DFT results

Within HSE06 on r²SCAN+rVV10 geometries, the 180° polarization domain wall on (31-40) in wurtzite-structure LiI (IDB* structure, kink-kink separation 3.5 cells, kink-mediated wall motion using the existing kinks) (remark: not checked against measurements) is found to have a domain wall energy of 23.7 mJ/m² and a DW migration barrier (whole wall, one step) of 13.4 mJ/m².
the 180° polarization domain wall on (21-30) in wurtzite-structure Al0.917Ga0.083N (IDB* structure, kink-kink separation 2.5 cells, kink-mediated wall motion using the existing kinks, one random occupation of 216 sites) was studied in r²SCAN+rVV10 (remark: not checked against measurements), where its domain wall energy equals 310 mJ/m².